* Fe2O3 [R-3c], (0001) surface plane, 6.6-Å-thick slab: DFT (LDA) (remark: doubtful: it includes the strain energy of another functional's geometry) specific surface energy 1.68 J/m^2 [experiment: Fe2O3 (haematite, R-3c): mean surface energy = 1.357 J/m² (surface free energy in vacuo)]
* Y4RuNi3 [P4/mmm], (110) surface, 4.7 Å film: DFT-HSE06 (remark: doubtful: it includes the strain energy of another functional's geometry) specific surface energy 1.17 J/m^2
* MgPt2Si2 [C2/m], (010) surface, 3.4 Å film: DFT-PBEsol specific surface energy 2.06 J/m^2
* SrAg2AlSe4 [I222], (001) surface plane, 3.9-Å-thick slab: PET-OMAD-S (machine-learned potential) specific surface energy 0.43 J/m^2
* TiCu3 [Pmmn], (100) surface plane, 8.5-Å-thick slab: EAM (force field) specific surface energy 1.55 J/m^2
* rammelsbergite (NiAs2), (100) surface plane, 9.5-Å-thick slab: DFT-r2SCAN specific surface energy 1.32 J/m^2
* Ag2Zn2Sn [P4/mbm], (100) surface plane, 7.8-Å-thick slab: DFT-HSE06 (remark: doubtful: it includes the strain energy of another functional's geometry) specific surface energy 0.60 J/m^2
* Be2HgZnSe4 [Cm], (010) surface plane, 9.7-Å-thick slab: DFT-PBEsol specific surface energy 0.27 J/m^2
* SrCoRuGe2 [I-4m2], (100) surface, 4.1 Å film: DFT-PBEsol (remark: doubtful: this method may have relaxed the cell to another structure than the given one) specific surface energy 1.55 J/m^2
* KIrSe2 [R-3m], (11-20) surface plane, 9.7-Å-thick slab: N12-SX (remark: doubtful: it includes the strain energy of another functional's geometry) specific surface energy 0.86 J/m^2
* HfCo6Zn5 [Cmmm], (010) surface, 18.2 Å film: DFT-PBEsol specific surface energy 2.13 J/m^2
* ZnTiO3 [Cmc21], (010) surface, 13.7 Å film: SevenNet-l3i5 (machine-learned potential) specific surface energy 0.34 J/m^2
* Gd2Si2O7 [P2_1/c], (010) surface plane, 16.5-Å-thick slab: DFT-PBEsol specific surface energy 1.02 J/m^2
* Mg4CuGa [C2/c], (001) surface plane, 7.2-Å-thick slab: DFT-PBEsol specific surface energy 0.96 J/m^2
* Nb5C2 [C2/c], (110) surface plane, 10.0-Å-thick slab: vdW-DF-cx (remark: doubtful: it includes the strain energy of another functional's geometry) specific surface energy 3.21 J/m^2
* HfCuGe2 [P4/nmm], (101) surface, 6.9 Å film: DFT (LDA) (remark: doubtful: it includes the strain energy of another functional's geometry) specific surface energy 1.94 J/m^2
* HfPt2Cu [Pmmn], (100) surface plane, 9.1-Å-thick slab: MACE-MPA-0 (machine-learned potential) specific surface energy 1.45 J/m^2
* Rh3Pd [I4/mmm], (100) surface plane, 5.7-Å-thick slab: DFT-r2SCAN specific surface energy 2.30 J/m^2
* Rb2CdO2 [Pbcn], (010) surface plane, 9.5-Å-thick slab: SCAN (remark: doubtful: it includes the strain energy of another functional's geometry) specific surface energy 0.59 J/m^2
* cherepanovite (RhAs), (100) surface plane, 5.6-Å-thick slab: WC (remark: doubtful: it includes the strain energy of another functional's geometry) specific surface energy 1.85 J/m^2
* Mg3Y3Pd2Au [P-62m], (10-10) surface, 19.3 Å film: DFT-PBEsol specific surface energy 1.25 J/m^2
* ZnAlPS [R3m], (11-20) surface plane, 5.7-Å-thick slab: DFT-r2SCAN specific surface energy 0.84 J/m^2
* Ag3Cu2 [I4/mmm], (110) surface plane, 7.9-Å-thick slab: DFT-PBEsol specific surface energy 1.28 J/m^2
* Sc5In4Ga [P4/mmm], (101) surface plane, 9.4-Å-thick slab: SevenNet-0 (machine-learned potential) specific surface energy 1.16 J/m^2